Computed values

formula, symmetry, system, functional, lowest Γ-point phonon frequency excluding acoustic modes (imaginary reported as negative) [cm^-1]
LiSrAs, "P4/nmm, No. 129", lattice parameters set to LiSrP values, DFT-HSE06, 98.03